First-principles data

OH-terminated amorphous HfO₂ (6.7 OH nm⁻²), reaction O-H* + HfCpCl3 → O-Hf(C5H5)Cl2* + HCl (HfCpCl3 = trichloro(cyclopentadienyl)hafnium) at a full inhibitor layer of bis(dimethylamino)dimethylsilane (bound by SiMe2(NMe2)2 + H* → SiC4H12N* + C2H7N; 1.7 per nm²), 1.19 nm² cell, gas at 10 Pa | transition-state theory on optB88-vdW//r2SCAN+rVV10 (remark: not checked against measurements; from a constrained structure, not a true saddle; one patch of a glass that a learned potential made; with estimated vibrations) | lg(r_net / s⁻¹) per site, competing pathways excluded, T = 150 °C -6.4 | lg(r_net / s⁻¹) per site, competing pathways excluded, T = 250 °C -5.1 | lg(r_net / s⁻¹) per site, competing pathways excluded, T = 350 °C -4.2
clean (0001) surface of ruthenium, reaction HfCl4 → HfCl3* + Cl* at a full inhibitor layer of ethanol (bound by EtOH → C2H5O* + ½ H2; 5.7 per nm²), less one molecule per cell,, 1.57 nm² cell, gas at 10 Pa | transition-state theory on rev-vdW-DF2//r2SCAN+rVV10 (remark: not checked against measurements; a higher saddle may lie on the way; an unconfirmed saddle; the inhibitors move aside, over an unknown barrier; with estimated vibrations) | lg(r_net / s⁻¹) per site, competing pathways excluded, T = 150 °C 4.1 | lg(r_net / s⁻¹) per site, competing pathways excluded, T = 250 °C 4.0 | lg(r_net / s⁻¹) per site, competing pathways excluded, T = 350 °C 3.8
clean (110) surface of molybdenum, reaction MoOCl4 → MoCl4* + O* at a full inhibitor layer of butanethiol (bound by BuSH → C4H9S* + ½ H2; 5.9 per nm²), 1.54 nm² cell, gas at 10 Pa | transition-state theory on rev-vdW-DF2//r2SCAN+rVV10 (remark: not checked against measurements; each molecule is taken to wait as the bound ion; from a constrained structure, not a true saddle; the adsorbed precursor is ionized, so this holds only at about one per cell; the inhibitors move aside, over an unknown barrier; the product can fall back, so it assumes a further step that takes 1 s; the top may be a constrained point on the way into the layer; with estimated vibrations) | lg(r_net / s⁻¹) per site, competing pathways excluded, T = 250 °C -1.9 | lg(r_net / s⁻¹) per site, competing pathways excluded, T = 400 °C -2.6 | lg(r_net / s⁻¹) per site, competing pathways excluded, T = 550 °C -4.5
amorphous SiO2 with 4.1 OH per nm², reaction OH* + FC6H4NH2 → C6H5FN* + H2O, 1.45 nm² cell, gas at 10 Pa | transition-state theory on ωB97M-V//r2SCAN+rVV10 (remark: r2SCAN+rVV10 missed its lab check on sticking probabilities; one patch of a glass that a learned potential made; the slab has a lower form) | lg(r_net / s⁻¹) per site, competing pathways excluded, T = 150 °C -7.9 | lg(r_net / s⁻¹) per site, competing pathways excluded, T = 250 °C -6.7 | lg(r_net / s⁻¹) per site, competing pathways excluded, T = 350 °C -5.8 | lg(r_net / s⁻¹) per site, competing pathways excluded, T = 450 °C -5.2